{"formula": "TaCl5 adsorbed on fluorinated monoclinic HfO2(-111), with 18.3 F per nm²", "case": "coverage 0.76 per nm², intact", "xc": "r²SCAN+rVV10", "remark": "partly dissociated, with a bond stretched by over 18%; the surface is metastable, as it has a lower form; a bond of the surface opens", "shortest bond from adsorbate Cl to surface Hf [Å]": 2.46, "shortest bond from adsorbate Ta to surface F [Å]": 2.07, "largest change in tantalum-chlorine bond length on adsorption [Å]": 0.472}
{"formula": "amorphous form of InGaZnO4", "case": "O atom (neighbours Ga at 1.82 Å (which has 4 O), Zn at 2.02 Å (5 O), In at 2.10 Å (6 O)), defect-free, quenched sample 5, 1 eV broadening, energy scale calibrated to ZnO's measured peak", "xc": "r²SCAN with half a core hole", "remark": "not checked against measurements; a learned potential made the glass", "maximum cross-section σ_max of the 1st of 3 O K-edge absorption peaks [Mb]": 1.19, "σ_abs at O K-edge peak 2 of 3 [Mb]": 1.00, "O K-edge XAS peak height (absolute cross section, 3rd of 3 peaks) [Mb]": 0.69}
{"formula": "the reaction Ni(iPr-dad)2(g) + 1/3 Si3H8(g) → NiSi(s) + 10/3 CH3CHCH2(g) + 2 CH3CN(g) + 2 HCN(g) + 10/3 H2(g)", "case": "iPr-dad: 1,4-diisopropyl-1,4-diazabutadiene", "xc": "optB88-vdW//rev-vdW-DF2", "remark": "this method missed its lab check, putting depositions too far uphill", "electronic energy change of the reaction, ΔE [eV]": 5.62, "Gibbs reaction energy at 200 °C, all gases at 1 bar each [eV]": -2.57, "Gibbs reaction energy at 300 °C, all gases at 1 bar each [eV]": -4.05, "Gibbs reaction energy at 400 °C, all gases at 1 bar each [eV]": -5.53}
{"formula": "gas-phase reaction RhCl3 + HCOOH → Rh(HCOO)Cl2 + HCl", "xc": "r²SCAN-D4//ωB97X-D3(BJ)", "remark": "the same calculation in ωB97M-V missed its lab check on activation energies; a ground state's spin is unsure", "enthalpy barrier at 298 K with respect to the free reactants on the singlet potential energy surface [kJ/mol]": -31.7}